Simulation summary

RPBE//rev-vdW-DF2 run on F–H bond scission in adsorbed HF to give adatoms on oxygen-precovered Mo(110) (10.7 O atoms/nm²), A = 1.12 nm² (remark: the layer rearranges into a lower form than its reference; the layer has a lower arrangement that the search missed) finished: reverse activation barrier from the separately adsorbed products = 1.81 eV
DD-r2SCAN + one-dimensional multiphonon theory with HSE06 coupling run on monoclinic ZrO2, vacant O site (Va_O), O site type: 4 × Zr at mean 2.21 Å, spin polarization 1 μB at q = +1 and 0 μB at q = 0, metastable minimum used for q = +1 (remark: other routes probably dominate; near or past the s-wave limit, so it only shows fast capture; such values missed their lab check badly, and real capture can be far faster) finished: direct multiphonon capture cross-section at 300 K (electron capture at charge +1) = 1.4e-16 cm²
hybrid DFT (HSE06) run on lanthanum–titanium co-doped tetragonal ZrO2 (P42/nmc), on 12.5% and 6.25% of cation sites respectively, with 3.12% of O sites vacant as compensation, relaxed lattice parameters and positions (zero stress), one Zr26La4Ti2O62 SQS, no configurational averaging (remark: not checked against measurements; the tetragonal cell is distorted, and is tetragonal only on average) finished: theoretical band gap (counting any defect levels) = 5.06 eV
ωB97M-V//ωB97X-D3(BJ) run on gas-phase dissociative ionization e⁻ + GeMeCl → GeCl + CH3⁺ + 2 e⁻ (remark: not checked against measurements) finished: thermochemical threshold energy at 0 K = 12.45 eV
hybrid DFT (HSE06) run on wurtzite GaN with Sr on 4.17% of the cation sites and Hf on 4.17% of the cation sites, stress-free, one quasi-random Ga44Sr2Hf2N48 cell (remark: not checked against measurements) finished: electromechanical coupling kt² = 2.6 %
ωB97M-V//r2SCAN+rVV10 run on SiH2(NMe2)2 adsorbed on amorphous SiO2 with 4.1 OH per nm², molecular adsorption, coverage 0.69 nm⁻² (remark: the same calculation in r2SCAN+rVV10 missed its lab check; one small patch, and a learned potential made the glass; the surface is metastable, as it has a lower form) finished: adsorption energy (negative if bound) = -0.98 eV
ωB97M-V//ωB97X-D3(BJ) run on the gas-phase dissociative ionization e⁻ + Se(NMe2)2 → Se(NMe2) + NMe2⁺ + 2 e⁻ (remark: not checked against measurements; a ground state's spin is unsure; the ion is taken intact, though it has a lower isomer) finished: thermochemical threshold energy at 0 K = 10.60 eV
r2SCAN-D4//PBE0-D3(BJ) run on the gas-phase reaction InMe3 + H2S → InMe2(SH) + CH4 (remark: not checked against measurements) finished: reaction enthalpy at 298 K = -132.8 kJ/mol
CCSD(T)//ωB97X-D3(BJ) run on gas-phase negative ion formation via e⁻ + MoCl2Br → MoClBr + Cl⁻ (remark: not checked against measurements) finished: thermochemical threshold energy at 0 K = 0.39 eV
r2SCAN with HSE06 band edges run on HfZrO4 [P-1], B on O's site, an ordered alloy, on the 2i site with 1 Hf + 2 Zr + 1 O neighbours at a mean 2.20 Å finished: zero phonon line (electron capture at charge +4) = 2.78 eV, relaxation energy (electron capture at charge +4) = 1.76 eV, emission width at 300 K (electron capture at charge +4) = 0.73 eV
harmonic transition-state theory on RPBE//rev-vdW-DF2 run on the reaction SiBrI2* → SiBrI* + I* on Si-terminated TaSi2(10-12) finished: log10 of the forward rate constant in s⁻¹ (200 °C) = 11.4, log10 of the forward rate constant in s⁻¹ (300 °C) = 11.6, log10 of the forward rate constant in s⁻¹ (400 °C) = 11.7
B2GP-PLYP-D3(BJ)//ωB97X-D3(BJ) run on the gas-phase dissociative ionization e⁻ + GeHCl → GeCl + H⁺ + 2 e⁻ (remark: not checked against measurements) finished: thermochemical threshold energy at 0 K = 16.28 eV
ωB97M-V//ωB97X-D3(BJ) run on gas-phase dissociation SiMe3(dmp)⁺ (rearranged) → SiMe3 + dmp⁺ (rearranged), dmp: 3-dimethylaminopropyl (remark: not checked against measurements) finished: dissociation energy at 0 K = 1.59 eV
DFT (r2SCAN) run on a-InGaZnO (In:Ga:Zn = 1:3:2), In atom (bonded to 4 O; to 5 O without the defect; 3.51 Å from the defect) at an O vacancy holding two H (charge 0; as two H on metals; the missing O was bonded to 2 In, 1 Ga and 1 Zn; nearest metals In at 1.6 Å, Ga at 1.8 Å, Zn at 2.7 Å, In at 3.3 Å and Ga at 3.8 Å) (remark: such values missed their lab check, which had only other elements; a learned potential made the glass; the structure isn't a minimum in HSE06; includes a lasting rearrangement of the glass) finished: quadrupole coupling C_Q of ¹¹⁵In = -133 MHz, field-gradient asymmetry η = 0.40
optB88-vdW//rev-vdW-DF2 run on an adlayer of BH on Ru(10-15), 1.35 nm² cell finished: mean formation energy per adsorbate (0.7 per nm², against BH3(g) and H2(g)) = -2.02 eV, mean formation energy per adsorbate (3.0 per nm², against BH3(g) and H2(g)) = -2.01 eV, mean formation energy per adsorbate (5.9 per nm², against BH3(g) and H2(g)) = -1.95 eV, mean formation energy per adsorbate (11.8 per nm², against BH3(g) and H2(g)) = -1.79 eV, mean formation energy per adsorbate (14.8 per nm², against BH3(g) and H2(g)) = -1.74 eV, mean formation energy per adsorbate (17.7 per nm², against BH3(g) and H2(g)) = -1.67 eV
ωB97M-V//r2SCAN+rVV10 run on a-Al2O3 slab with 7.2 surface OH per nm², reaction O-H* + WOCl4 → O-WOCl3* + HCl, supercell area of 1.11 nm² (remark: r2SCAN+rVV10 missed its lab check on barriers; a higher saddle may lie on the way; one patch of a glass that a learned potential made; other bonds change too; the slab has a lower form) finished: transition-state energy (relative to the separated reactants) = -1.36 eV
transition-state theory on HSE06-D3(BJ)//r2SCAN+rVV10 run on amorphous Ta2O5 with 4.7 OH per nm², reaction O-H* + HfI4 → O-HfI3* + HI, 1.27 nm² cell, gas at 10 Pa (remark: not checked against measurements; one patch of a glass that a learned potential made; the slab has a lower form) finished: Arrhenius activation energy of desorption of the gaseous product (250 °C) = 0.59 eV, log10 of the rate constant of desorption of the gaseous product in s⁻¹ (250 °C) = 9.4
ωB97M-V//r2SCAN+rVV10 run on amorphous Si3N4 with 4.3 NH2 and 4.3 NH per nm², full inhibitor layer of pyrrole (bound by pyrrole → C4H4N* + H*, opening a bond of the surface), 1.16 nm² cell, 1.7 molecules per nm² (remark: r2SCAN+rVV10 missed its lab check on layers' densities and losses; one more molecule would fit; one patch of a glass that a learned potential made; sensitive to the site; the slab has a lower form; this layer may not form) finished: mean reaction energy per molecule = -1.60 eV, reaction energy of putting back the most weakly held molecule = -1.18 eV
HSE06-D3(BJ)//r2SCAN+rVV10 run on H-terminated Si(111) except at the reaction site, reaction Cl* + H* → HCl(g) (recombinative desorption) at two neighbouring top atoms (Si-Cl and Si-H), surface supercell of 1.15 nm² (remark: not checked against measurements) finished: reaction energy (to the separated products) = 3.18 eV, reaction energy (to the adsorbed products, before desorption) = 3.07 eV, desorption energy of the gaseous product = 0.11 eV
transition-state theory with Eckart tunneling on ωB97M-V//ωB97X-D3(BJ) run on the gas-phase protolysis RhCp(CO)2 + N2H4 → Rh(NH2NH)(CO)2 + CpH (remark: this method missed its lab check on rates) finished: log10 of the rate constant in cm³ molecule⁻¹ s⁻¹ (100 °C, high-pressure limit) = -32.7, log10 of the rate constant in cm³ molecule⁻¹ s⁻¹ (200 °C, high-pressure limit) = -28.9, log10 of the rate constant in cm³ molecule⁻¹ s⁻¹ (300 °C, high-pressure limit) = -26.3, log10 of the rate constant in cm³ molecule⁻¹ s⁻¹ (400 °C, high-pressure limit) = -24.5
DFT (r2SCAN) run on InGaZnO4 (amorphous), Zn atom (bonded to 4 O; 3.88 Å from the defect) at interstitial H (charge +1; as a hydroxyl; nearest metals Zn at 2.3 Å, Zn at 2.3 Å, Zn at 2.6 Å, Zn at 2.6 Å and In at 2.8 Å) (remark: not checked against measurements; a learned potential made the glass; without the cell's charged background, about 0.2 eV higher per unit of positive charge; with the core hole its sign may differ) finished: initial-state Zn 1s binding-energy shift (relative to its element's mean in the defect-free film) = 0.40 eV, initial-state Zn 1s binding-energy shift (relative to the same atom without the defect) = -0.04 eV
PBE0-D3(BJ)//ωB97X-D3(BJ) run on gas-phase dissociation Me2SO → CH3SO + CH3, parent molecule: dimethyl sulfoxide (remark: not checked against measurements) finished: bond dissociation energy at 0 K = 2.17 eV
ωB97M-V//ωB97X-D3(BJ) run on anion dissociation (MoOF2⁻ → MoF2⁻ + O, gas phase) (remark: not checked against measurements; a ground state's spin is unsure) finished: dissociation energy at 0 K = 7.08 eV
B2GP-PLYP-D3(BJ)//ωB97X-D3(BJ) run on gas-phase ion-pair formation e⁻ + InH2Et → InHEt⁺ + H⁻ + e⁻ (remark: not checked against measurements) finished: thermochemical threshold energy at 0 K = 8.49 eV